Calculated properties

CeO6Zr2 (space group Pca21)
functional: PBEsol
formation energy: -3.46 eV/atom

CsNa2NbS4 (space group I-42m)
functional: r²SCAN+rVV10
formation energy: -1.36 eV/atom

H6La2Tc (space group Fm-3m)
functional: r²SCAN
formation energy: -0.61 eV/atom

CdHf (space group P4/nmm)
functional: r²SCAN
formation energy: -0.10 eV/atom

RaS (space group Cmcm)
functional: rev-vdW-DF2
formation energy: -1.96 eV/atom

S2TiTl (space group R-3m)
functional: r²SCAN
formation energy: -1.19 eV/atom

Ag4AlO2 (space group R-3m)
functional: r²SCAN
formation energy: -1.23 eV/atom

BrIPd (space group P21/c)
functional: r²SCAN+rVV10
formation energy: -0.34 eV/atom

Ca4PtN3 (space group Amm2)
functional: r²SCAN+rVV10
formation energy: -0.88 eV/atom

BPt2 (space group P4/mmm), nonmagnetic calculation
functional: r²SCAN
formation energy: 0.10 eV/atom

AsS3Sb (space group Pna21)
functional: r²SCAN+D4
formation energy: -0.21 eV/atom

CaOSe (space group P-43m)
functional: optB86b-vdW
formation energy: -1.76 eV/atom